Zn3BeS3Se [No. 156] was studied in PET-OMat-S (machine-learned potential), where its E_f equals -0.78 eV/atom.
Within GGA-PBE, CoCdO3 [No. 123] (pressurized to 6 GPa) is found to have a D(E) averaged from about 0.2 eV below to about 0.2 eV above EF of 0.620 states/eV per atom, a degree of spin polarisation around EF of -74.05 % and a maximum local spin moment of 1.594 μ_B.
SnInAg [No. 44] was studied in GGA-PBE (remark: doubtful: it includes the strain energy of another functional's geometry), where its E_f equals 0.07 eV/atom.
AlInO3 [No. 155] was studied in HSE06@PBE, where its calculated lowest direct bandgap equals 4.507 eV.
Within LDA, Al2AsP [No. 156] is found to have a c33 of 167.0 GPa, a c44 of 35.91 GPa, a polycrystalline Poisson's ratio ν (Hill average) of 0.269, a Vickers hardness predicted by an empirical model of 6.695 GPa, a longitudinal wave velocity of the polycrystalline aggregate of 6.684 km/s and a transverse sound velocity vt of the polycrystalline aggregate of 3.758 km/s.
Within r²SCAN, RbF [Pm-3m] is found to have a bulk modulus B of 38 GPa. Measurements on RbF (rocksalt, Fm-3m) find a bulk modulus of 26.3 GPa (298 K, isothermal, from compiled compressibilities).
In4SiGe3O14 [No. 166] (-3% strain applied along the [1-100] axis) was studied in GGA-PBE, where its average electron effective mass equals 0.20 m_0.
CSi3 [P3m1] (+1.2% uniaxial strain along [0001]) was studied in Tersoff (force field), where its V/N equals 14.6 Å3/atom.
SiO2 [P6422] (+4.5% biaxial strain in the (0001) plane, other dimensions held) was studied in GGA-PBE (remark: doubtful), where its direction-averaged hole mass mh (harmonic mean) equals 2.777 m_0.
A two-dimensional crystal of SnGeBi4Se8 (biaxial strain ε∥ = +1.2%) was studied in r²SCAN (remark: doubtful: the k-mesh, or the interpolation on it, may be too coarse), where its E_vac − EF equals 5.81 eV.
Al4Hf8CN3 [No. 164] (+4.5% equibiaxial strain in (0001)) was studied in GGA-PBEsol, where its D(E) averaged from about 0.4 eV below to about 0.4 eV above EF equals 0.334 states/eV per atom, its E_strained − E_unstrained equals 54.04 meV/atom and its direction-averaged in-plane stress σip (positive for tension) equals 11.81 GPa.
GaIn3NSb3 [No. 25] was studied in WC, where its D(E) averaged from about 0.2 eV below to about 0.2 eV above EF equals 0.200 states/eV per atom.
WMo3S7Te [P3m1] was studied in GFN1-xTB (tight binding), where its average electron effective mass equals 0.85 m_0.
Within RPBE, HgMnS2 [Cm] (-2.4% biaxial strain in the (001) plane, other dimensions held) is found to have a net spin moment of 0.00 μ_B/atom.
Within PET-MAD-S 1.6 (machine-learned potential), InB5As2Sb4 [P3m1] is found to have an E_f of 0.24 eV/atom.
SnZrHf2Se8 [No. 160] was studied in GGA-PBE, where its E_f equals -0.80 eV/atom.